Simulation summary

Within HISS, Au4AgCu2Sn5 (space group P3m1, #156) is found to have a density of states within about 0.4 eV of the Fermi level of 0.299 states/eV per atom.

BaRh2In9 (space group P6/mmm) was studied in DFT (LDA), where its density of states within about 0.4 eV of the Fermi level equals 0.318 states/eV per atom.

Within N12-SX, CaCoSi (space group P4/nmm, #129) is found to have a density of states within about 0.4 eV of the Fermi level of 0.360 states/eV per atom.

Ru2Pt5AgAl7 (space group Cm, #8) was studied in DFT (PBEsol) (remark: doubtful: the cells may differ in a second way, such as a distortion that only some of them made, so their differences needn't come from the stated change), where its density of states within about 0.4 eV of the Fermi level equals 0.605 states/eV per atom.

Within DFT (PBEsol), Ca_Sr in SrMgPdZn (space group R3m, #160) (site fraction 1/13) is found to have a density of states within about 0.4 eV of the Fermi level of 0.489 states/eV per atom.

Au_Pd (next to 8 Pd and 4 Ti) in ScTiPd6 (space group P4/mmm, #123) (site fraction 1/24) was studied in BEEF-vdW (remark: doubtful), where its density of states within about 0.4 eV of the Fermi level equals 0.417 states/eV per atom.

Within v2-sregTM, GeSiCSn (space group Pm) is found to have a density of states within about 0.4 eV of the Fermi level of 0.153 states/eV per atom.

Cu_Ag in SrAg2Si2 (space group I4/mmm, #139) (10% Cu-doped) was studied in DFT (r2SCAN), where its density of states within about 0.4 eV of the Fermi level equals 0.296 states/eV per atom.